MoO8V3 (Cm) by r²SCAN → net moment 0.42 μB per atom
Heusler Co2SnV by PW91 → net moment 0.74 μB per atom [measured: saturation moment per atom 0.302 μB (L2_1 Heusler)]
CoC2N2S2 (C2/m), sheet, 2 layers by rVV10 → net moment 0.14 μB per atom
Fe4HfMnO8 (F-43m) by PBE (remark: not the ground state) → net moment 1.57 μB per atom
tetrataenite (FeNi) by PBEsol → net moment 1.57 μB per atom [measured: Fe0.5Ni0.5 (alloy, Fm-3m): saturation moment per atom 1.56 μB (single crystal, 300 K, disordered, volume magnetization)]
MnZn (Pm-3m), (110) slab, 8.5 Å film by PBE (remark: not the ground state) → net moment 1.61 μB per atom
half-Heusler MnPtSb, (110) slab, 4.4 Å film by PBEsol → net moment 1.40 μB per atom
AgCo (R-3m), (11-20) slab, 9.5 Å film by PBE → net moment 0.88 μB per atom
tetragonal iron telluride (P4/nmm) by PBE+D3(BJ) → net moment 1.01 μB per atom
L12-ordered Fe3Pt by PBE → net moment 2.13 μB per atom [measured: saturation moment per atom 2.2 μB (Cu3Au (L1_2) type, ordered, extrapolated to 0 K, magnetization)]
FeCoNi (Imm2), (010) surface, 7.0 Å film by PBEsol → net moment 1.69 μB per atom
MnZnPCl (R3m), sheet, 1 layer by LDA (remark: not the ground state; doubtful: the k-mesh, or the interpolation on it, may be too coarse) → net moment 1.23 μB per atom